First-principles data

SnV2O7 (Pa-3) was studied in hybrid DFT (HSE06), where its calculated minimum direct band gap equals 4.28 eV, its calculated band gap in the presence of spin-orbit coupling equals 4.27 eV and its calculated Eg^dir (with SOC) equals 4.27 eV.
Within hybrid DFT (HSE06), europium magnesium arsenide (EuMg₂As₂) (P3̄m1) is found to have a calculated minimum direct band gap of 1.61 eV.
Within hybrid DFT (HSE06), KPa2O5F (P4/mmm) is found to have a calculated minimum direct band gap of 5.19 eV, a calculated band gap in the presence of spin-orbit coupling of 4.32 eV and a calculated Eg^dir (with SOC) of 4.72 eV.
KO₂ (potassium hyperoxide) (C2/c) was studied in hybrid DFT (HSE06), where its calculated minimum direct band gap equals 2.82 eV.